| compound | space group | system | functional | remark | result |
|---|---|---|---|---|---|
| LuBiO3 | Pnma | interstitial H | HSE06 hybrid DFT | - | transition level above valence band (+1/-1) 2.64 eV; transition level below conduction band (+1/-1) 1.32 eV |
| LaYO3 | Imma | (010) surface, ending in half a plane of LaO over O, from the bulk band edges | r2SCAN meta-GGA | - | ionization energy 3.60 eV |
| K2NiF4-type Ba2RuO4 | I4/mmm | (101) surface, ending in half a plane of O over Ba | r2SCAN meta-GGA | - | tensile surface stress averaged over directions 1.0 N/m |
| diamond cubic Si | Fd3̄m, cubic | substitutional sulfur impurity next to a substitutional platinum impurity | r2SCAN meta-GGA | - | metastable transition level above valence band (-1/-2) 0.77 eV |
| LiGeBO4 | I-4 | O vacancy | r2SCAN with HSE06 band edges | further charges may be stable | unpaired electrons (charge +2) 0.00; unpaired electrons (charge +1) 1; unpaired electrons (charge 0) 0.00 |
| monoclinic PbTi₃O₇ | P2₁/m, monoclinic | oxygen-site vacancy, on the 2e position, fractional coordinates 0.83, 0.25, 0.94 | r2SCAN with HSE06 band edges | further charges may be stable | zero phonon line (hole capture at charge 0) 2.51 eV; relaxation energy (hole capture at charge 0) 0.61 eV; mean phonon energy (hole capture at charge 0) 45 meV; lower bound on the Huang Rhys factor (hole capture at charge 0) 13.5; classical barrier to nonradiative capture (hole capture at charge 0) 1.48 eV; emission peak if radiative (hole capture at charge 0) 1.90 eV |
| Sr5Ag2Zn | I4/mcm | (110) surface, ending in Ag over 2 Sr and, on the other side, ending in Sr4Ag2 over Ag | r2SCAN meta-GGA | - | mean surface energy 0.57 J/m²; mean tensile surface stress averaged over directions 0.1 N/m |
| tetragonal CaAu₂O₄ | I4₁/a, tetragonal | - | r2SCAN meta-GGA | - | nearest neighbours (Au–O) 2.01 Å; nearest neighbours (Ca–O) 2.46 Å |
| CuAu-type In₀.₅Ga₀.₅As | - | indium-site vacancy next to tin at the indium position, ordered alloy structure | HSE06 hybrid DFT | Sn_In–v_In can rearrange into a lower defect; v_In can rearrange into a lower defect | binding energy (positive if they attract) (Fermi level at the valence band's top) 0.28 eV; binding energy (positive if they attract) (Fermi level at mid-gap) 0.48 eV; binding energy (positive if they attract) (Fermi level at the conduction band's bottom) 0.80 eV; binding energy (positive if they attract) (between neutral defects) 0.91 eV |
| (001)-oriented tetragonal CaSiP₂ surface | I4̄2d, tetragonal | terminated by a half-occupied layer of P, with CaSi beneath | r2SCAN meta-GGA | - | empty surface states below conduction bottom 0.44 eV; tensile surface stress averaged over directions -0.1 N/m |
| (100)-oriented double perovskite Sr₂NiMoO₆ surface | I4/m, tetragonal | O-terminated, with O beneath, from the bulk band edges | r2SCAN+U | - | electron affinity 3.74 eV |
| (110)-oriented orthorhombic V₂NiRh₃ surface | Cmmm, orthorhombic | terminated by a half-occupied layer of Ni, with Rh beneath | r2SCAN meta-GGA | - | tensile surface stress averaged over directions 2.8 N/m |
| Ti2Ru3As2 | R3m | (01-12) surface, ending in half a plane of Ru over 2 Ti, from the bulk band edges | HSE06 hybrid DFT | - | electron affinity 2.89 eV |
| monoclinic Cu₂CdGeTeS₃ | Cm, monoclinic | cadmium-site vacancy, at the chemical potential limit most favorable to the defect | r2SCAN with HSE06 band edges | - | formation energy with Fermi level at valence band top (charge 0) 1.34 eV; formation energy with Fermi level at valence band top (charge -2) 2.03 eV |
| (112)-oriented tetragonal Ag₃PO₄ surface | I4̄2m, tetragonal | O-terminated, with Ag₃P beneath, from the bulk band edges | HSE06 hybrid DFT | - | electron affinity 5.63 eV |
| orthorhombic MgSO₄ | Cmcm, orthorhombic | scandium at the magnesium position | r2SCAN with HSE06 band edges | - | emission width at 300 K (hole capture at charge -1) 1.01 eV |
| monoclinic RhSb₂ | P2₁/c, monoclinic | arsenic at the antimony position, site 4e, (x, y, z) = (0.16, 0.14, 0.83), μ limit with the lowest defect E_form | r2SCAN with HSE06 band edges | - | formation energy with Fermi level in mid gap 0.21 eV |
| triclinic Sr₁₄Nb₆O₂₉ | P1, triclinic | strontium-site vacancy, site at 0.62 0.88 0.24, multiplicity 1, Wyckoff letter a | r2SCAN with HSE06 band edges | The perfect crystal gains by a distortion that a defect or a carrier set off in another calculation, so it is probably unstable at 0 K, and these numbers are for the undistorted form | transition level above valence band (+2/+1) 0.25 eV; transition level below conduction band (+2/+1) 4.56 eV; transition level above valence band (+1/0) 0.54 eV; transition level below conduction band (+1/0) 4.28 eV; transition level above valence band (-1/-2) 1.38 eV; transition level below conduction band (-1/-2) 3.43 eV |
| (211)-oriented tetragonal CeCd surface | P4/mmm, tetragonal | CeCd-terminated, with CeCd beneath | r2SCAN meta-GGA | - | moment within spheres of topmost atoms (Ce) 1.28 μB |
| CdZn3Te4 | P-43m | Co on Zn's site | r2SCAN+rVV10 with HSE06 band edges | - | zero phonon line (hole capture at charge -1) 1.38 eV; relaxation energy (hole capture at charge -1) 0.16 eV; mean phonon energy (hole capture at charge -1) 16 meV; lower bound on the Huang Rhys factor (hole capture at charge -1) 9.9; classical barrier to nonradiative capture (hole capture at charge -1) 2.34 eV; emission peak if radiative (hole capture at charge -1) 1.22 eV |
| ferroelectric orthorhombic HfO₂ | - | oxygen-site vacancy next to lanthanum at the hafnium position | HSE06 hybrid DFT | shallow levels aren't counted | highest stable charge 2 e; lowest stable charge -3 e |
| (001)-oriented tetragonal Ba₂NiO₄ surface | I4/mmm, tetragonal | BaO-terminated, with NiO₂ beneath | r2SCAN meta-GGA | - | surface energy 0.34 J/m2 |
| triclinic Cs₃LiTi₇O₁₆ | P1, triclinic | hydrogen in an interstitial position, at the chemical potential limit most favorable to the defect | r2SCAN with HSE06 band edges | - | formation energy with Fermi level at valence band top (charge +1) -2.46 eV; formation energy with Fermi level at valence band top (charge 0) 1.28 eV; formation energy with Fermi level at valence band top (charge -1) 5.42 eV |
| tetragonal SrLa₂S₂F₄ | I4/mmm, tetragonal | fluorine-site vacancy | HSE06 hybrid DFT | - | transition level above valence band (+1/0) 2.70 eV; transition level below conduction band (+1/0) 0.04 eV |